{"compound": "single NH3 molecule on freestanding monolayer h-BN with a pore formed by removing one N atom and its three neighbors and replacing the 6 edge atoms with O", "system": "at the top of the permeation barrier", "method": "r2SCAN+rVV10", "harmonic frequency of the guest's 7th highest mode (frozen sheet) [cm⁻¹]": 472, "harmonic frequency of the guest's 8th highest mode (frozen sheet) [cm⁻¹]": 460, "harmonic frequency of the guest's 9th highest mode (frozen sheet) [cm⁻¹]": 409, "harmonic frequency of the guest's 10th highest mode (frozen sheet) [cm⁻¹]": 327, "harmonic frequency of the guest's 11th highest mode (frozen sheet) [cm⁻¹]": 317, "imaginary wavenumber of the unstable mode along the path with the membrane kept stationary [cm⁻¹]": 165}